Calculated properties

Formula & Symmetry & Case & Method & Remark & E$_f$ [eV atom⁻¹] \\
\hline
Ag$_4$CaP$_2$ & R$\bar{3}$m & - & PBEsol & - & -0.29 \\
Ba$_2$YTaO$_6$ & C2/m & - & PBEsol & - & -3.31 \\
MgZn$_3$S$_2$Te$_2$ & Pm & - & PET-OMAD-S (machine-learned potential) & - & -0.65 \\
InCu2Bi & Pmmn & - & WC & - & 0.14 \\
PbHgSe$_2$ & R3m & - & rVV10 & - & -0.15 \\
PNO$_2$F$_6$ & Cmmm & - & SevenNet-0+D3(BJ) (machine-learned potential) & - & -1.82 \\
Ti3TaO & Pm-3m & - & RPA@r2SCAN & - & -1.10 \\
BeMg$_2$O$_3$ & Imm2 & - & LDA & doubtful: it includes the strain energy of another functional's geometry & -2.93 \\
YCuAl & P-62m & - & rev-vdW-DF2 & - & -0.49 \\
Ce2O2Te & P-3m1 & - & LDA & doubtful: it includes the strain energy of another functional's geometry & -2.92 \\
MnCuF$_6$ & R$\bar{3}$ & - & RPA@r2SCAN & not the ground state & -2.10 \\
CuAgAl$_2$O$_4$ & P$\bar{6}$m2 & (1,1) superlattice & PBEsol & - & -2.11 \\
Ca$_6$MgCd$_3$In$_2$ & I4mm & - & optB86b-vdW & doubtful: it includes the strain energy of another functional's geometry & -0.39 \\
Mg$_4$IrPtIn$_2$ & P$\bar{6}$m2 & - & HSE06 & doubtful: it includes the strain energy of another functional's geometry & -0.52 \\
TiCu$_2$Zn & F$\bar{4}$3m & - & WC & - & -0.14 \\
Fr$_2$TlIn$_3$Cl$_6$ & Amm2 & - & optB88-vdW & doubtful: it includes the strain energy of another functional's geometry & -1.38 \\
MgCuAl & Cmcm & - & HSE06 & doubtful: it includes the strain energy of another functional's geometry & -0.15 \\
BaSrFe$_2$C$_6$ & Fm$\bar{3}$m & - & HSE06 & doubtful & 1.73 \\
C3BrN & P21/m & - & vdW-DF3-opt1 & doubtful: it relaxed to a cell whose proportions differ from the given one's by over 8% & 0.71 \\
Cs$_2$SICl$_3$Br$_2$ & Fmm2 & - & MACE-MPA-0+D3(BJ) (machine-learned potential) & - & -1.20 \\
Ca2ZnTe3 & P-3m1 & - & r²SCAN & - & -1.29 \\
MoAu & Pmmn & - & r²SCAN & - & 0.20 \\
AuSbS$_3$ & Cmc2$_1$ & - & HSE06+D3(BJ) & - & -0.17 \\
BaAu2SnSe4 & I222 & - & MS-PBEl & doubtful: it includes the strain energy of another functional's geometry & -0.72 \\
TiMnNiAl & F$\bar{4}$3m & - & r2SCAN+rVV10 & doubtful: it includes the strain energy of another functional's geometry & -0.41 \\
Pb$_2$IrRhN$_2$ & Pmmm & - & vdW-DF & - & 0.24 \\
LiScSTe & Cc & - & r²SCAN & - & -1.52 \\
In$_3$Te$_2$S$_2$ & C2/m & - & HSE06 & - & -0.43 \\
FeCo$_3$Ni$_2$ & P2/m & - & r²SCAN & - & -0.02 \\
InAl$_3$P$_2$As$_2$ & Cmm2 & - & PET-OMAD-S (machine-learned potential) & - & -0.41 \\
Ca2RhSi & Amm2 & - & LDA+SOC & doubtful: it includes the strain energy of another functional's geometry & -0.58 \\
BSi$_2$P & I$\bar{4}$2d & - & HSE06 & doubtful: it includes the strain energy of another functional's geometry & -0.20 \\